RPBE predicts that Co substituting for W at the coincidence interface of tetragonal WSi2(110) with Si-terminated 3C-SiC(111) (one solute per 0.71 nm² of interface, lattice-matched at 4:9 surface cells with a 0.2° twist, mismatch strain of -1.7% and -2.5% taken up by SiC) (remark: not checked against measurements; an idealized interface, with no sites tried inside the SiC) has a segregation energy at the most stable site, relative to a substitutional site in bulk WSi2 (negative = favorable segregation) of -1.68 eV. r2SCAN predicts that Mg substituting for W at the (112)[1-10] symmetric tilt grain boundary in C11b WSi2 (substituting on the most compressed W site, one solute atom per 0.82 nm²) (remark: not checked against measurements) has a segregation energy relative to a substitutional site in bulk WSi2 (negative = favorable segregation) of -0.25 eV.